First-principles data

wurtzite-stannite CdCu$_2$GeSe$_4$(010) slab, 13.7 Å slab / PBEsol / CBM depth below vacuum: 4.92 eV